Computed values

With scalar-relativistic PBE0, we obtain for a neutral Xe atom interacting with a neutral W atom in vacuum (for the lowest-energy unrestricted determinant found) (remark: unlike r2SCAN's) a net number of unpaired spins (0.6 Å apart) of 2 and a net number of unpaired spins (2.2 Å apart) of 4.
With scalar-relativistic r2SCAN, we obtain for a neutral Cl atom interacting with a neutral Zr atom in vacuum (interaction energy as a fraction of the bare internuclear repulsion, lowest state identified) (remark: not checked against measurements) a screening function (0.25 Å apart) of 0.191, a screening function (0.3 Å apart) of 0.150, a screening function (0.35 Å apart) of 0.122, a screening function (0.4 Å apart) of 0.0997, a screening function (0.45 Å apart) of 0.0798 and a screening function (0.5 Å apart) of 0.0646.
Calculations on N on Si's site with added H near the interface of pseudomorphic Si0.75Ge0.25 on Si(001) (in the silicon, 3.7 Å away from interface 1) with r2SCAN meta-GGA (remark: one site in one model; not checked against measurements) yield a passivation reaction energy (negative if exothermic) exchanging atoms with H2 molecules (Fermi level at mid-gap of Si0.75Ge0.25) of -0.60 eV.
With B2GP-PLYP-D3(BJ)//ωB97X-D3(BJ), we obtain for the AlCl2⁻ + NH3⁺ ion-pair channel of gas-phase AlCl2(NH3) under electron impact (remark: not checked against measurements) a thermochemical threshold energy at 0 K of 8.95 eV.